Simulation summary

| compound | system | method | remark | binding energy (positive if bound) relative to 2 separate atoms of interstitial H 5.5 Å into the Si (Fermi level at the VBM of Si) [eV] | binding energy (positive if bound) relative to 2 separate atoms of interstitial H 5.5 Å into the Si (Fermi level at mid-gap of Si) [eV] | binding energy (positive if bound) relative to 2 separate atoms of interstitial H 5.5 Å into the Si (Fermi level at the CBM of Si) [eV] |
|---|---|---|---|---|---|---|
| near-interface O vacancy complexed with 2 H atoms at Si4O5N2/Si(001) | at a depth of 0.6 Å in the Si from interface 2 | hybrid DFT (HSE06) | one site in one model; a nearby site is lower; a lower state of another sort isn't counted; not checked against measurements | 1.30 | 2.43 | 2.38 |